Calculated properties

G0W0 from r2SCAN + r2SCAN+rVV10 relaxation energies gives the H_{i} defect in InP (remark: not converged with the cell's size; not checked against measurements) a transition level ε(+1/−1) measured from the VBM of 1.28 eV.
r2SCAN+rVV10 gives I-for-N substitution in a suspended h-BN monolayer (remark: a lower bound, as the guest's own compounds aren't counted; not checked against measurements) an E_f(q = 0), B-rich, μ_I = μ(solid I) of 3.40 eV and an E_f(q = 0), N-rich, μ_I = μ(solid I) of 6.09 eV.
harmonic transition-state theory on rev-vdW-DF2 gives the reaction HI* → H* + I* on Al-terminated θ-CuAl2(001) precovered with 10.9 F per nm² (1.46 nm² cell) (remark: this method missed its lab check on clean surfaces' barriers; the surface itself rearranges; the layer rearranges into a lower form than its reference; the layer has a lower arrangement that the search missed; counts from the reactant's rearranged layer; the top may be too high, as its layer is in a higher form than the reactant's; the search may have missed a lower arrangement of the layer; may include a further rebuilding of the surface; only an estimate, as no saddle converged) a log10 k_fwd (s⁻¹) at 200 °C of 12.7, a log10 k_fwd (s⁻¹) at 300 °C of 12.5 and a log10 k_fwd (s⁻¹) at 400 °C of 12.4.
DFT (r2SCAN) predicts that an O atom (bonded to 2 In and 1 Zn; 3.13 Å from the defect) at an O vacancy holding one H (charge +1; as H on metal; the missing O was bonded to 3 In and 1 Zn; nearest metals Zn at 1.9 Å, In at 2.1 Å, In at 2.5 Å, In at 2.6 Å and Zn at 3.5 Å) in amorphous 2:1:1 indium-gallium-zinc oxide (remark: such values missed their lab check; a learned potential made the glass) has a nuclear quadrupole coupling constant C_Q of ¹⁷O of 6.52 MHz and an EFG asymmetry parameter η of 0.25.
DFT (r2SCAN) predicts that the W/Mo(7 ML)/W heterostructure with all layers bcc (110) (bottom-up layer order, up to 0.4% applied strain, close-packed rows parallel) (remark: an idealized interface) has an interlayer spacing at the bottom W/Mo interface of 2.23 Å and a shortest W–Mo bond length between the bottom W and the Mo film of 2.73 Å.
r2SCAN + defect scattering theory predicts that Cl on Al's site in Al5W (P6322) (the 2b Al site) (remark: not checked against measurements; only the initial slope, as a whole at.% may add far less) has a Tr(Δρ0)/(3c) (c → 0) of 15.6 μΩ cm per at.%, a residual resistivity increase per at.% of defects along [100], dilute limit of 12.3 μΩ cm per at.% and a residual resistivity increase per at.% of defects along [001], dilute limit of 22.2 μΩ cm per at.%.
r2SCAN+rVV10 gives tetrakis(ethylmethylamido)hafnium adsorbed on a full inhibitor layer of pyridine (bound by pyridine → C5H4N* + ½ H2; 4.7 per nm²) on bare W(110) (1.48 nm² cell) a shortest H···H distance between the molecule and an inhibitor of 2.17 Å, a Hf height of the precursor above the pristine layer's top heavy atom of 3.9 Å and a sum of the Bader net atomic charges over the adsorbed molecule of 0.00 e.
ωB97X-D3(BJ) gives the reactant complex of the gas-phase reaction Al(CH3CH(CH3)O)(CH3)2 + HOSiH2OSiH2OH → Al(OSiH2OSiH2OH)(CH3)2 + CH3CH(CH3)OH (singlet; second reactant: a molecular model of a pair of neighbouring silanols; surface modeled: silica) a H–O distance (bond formed in the reaction) of 1.69 Å and a Mayer bond order (MBO) of the H–O bond created during the reaction of 0.09.
DFT (r2SCAN) predicts that an O atom (bonded to 1 In, 1 Ga and 1 Zn; 2.84 Å from the defect) at interstitial H (charge -1; as H on metal; nearest metals Ga at 1.5 Å, In at 2.3 Å, Zn at 2.5 Å, Zn at 2.5 Å and Zn at 3.1 Å) in amorphous 1:1:4 indium-gallium-zinc oxide (remark: not checked against measurements; a learned potential made the glass; usually not the lowest form at this charge; includes a lasting rearrangement of the glass; without the cell's charged background, about 0.2 eV higher per unit of positive charge; with the core hole its sign may differ) has an initial-state O 1s core-level shift (CLS) from the mean O binding energy in the defect-free film of -0.46 eV and an initial-state contribution to the O 1s binding energy shift, referenced to the same atom with no defect present of -0.02 eV.
RPBE gives the Zr_{Pt} defect in Pt (remark: the same calculation in PBEsol missed its lab check) an Ω_rel of 4.3 Å3, a strain derivative of the formation energy under tensile biaxial strain in the (111) plane of -46 meV/% and a dE_f/dε (uniaxial stress ∥ [100], tensile ε > 0) of -11 meV/%.
transition-state theory on r2SCAN+rVV10 gives MoO2Cl2 adsorbed on a full inhibitor layer of dichlorodimethylsilane (bound by SiMe2Cl2 + H* → SiC2H6Cl* + HCl; 2.6 per nm²), less one molecule per cell, on NH2/NH-terminated amorphous Si3N4 (4.3 NH2/nm², 4.3 NH/nm²) (surface cell area 1.16 nm²) (remark: not checked against measurements; one patch of a glass that a learned potential made; the slab has a lower form; with estimated vibrations) an Arrhenius parameter Ea of molecular desorption at 400 °C of 1.13 eV, a log10(A_des / s⁻¹) for molecular desorption at 400 °C of 17.3, a decadic logarithm of the molecular desorption rate constant in s⁻¹ at 250 °C of 6.3, a decadic logarithm of the molecular desorption rate constant in s⁻¹ at 400 °C of 8.8 and a decadic logarithm of the molecular desorption rate constant in s⁻¹ at 550 °C of 10.3.
r2SCAN+rVV10 predicts that Ta(NMe2)5 adsorbed on α-cristobalite SiO2(101) with 2.4 OSiMe3 and 2.4 OH per nm² (molecular adsorption, coverage 0.61 nm⁻²) (remark: one of several forms of this termination) has an E_def(surface) of 0.08 eV, an E(adsorbate in adsorbed geometry) − E(relaxed free adsorbate) of 0.06 eV, an E_int between the deformed adsorbate and surface of -0.81 eV and a ΔEc,nl on adsorption (nonlocal dispersion term) of -0.66 eV.